VASP (PBEsol, Makov-Payne) run on Sr–vacancy complex in HfO2 with the vacancy on an adjacent fourfold site at Δμ(O) = −1.9 eV (remark: Fermi level 2 eV below the conduction edge) finished: formation energy E_f = 3.45 eV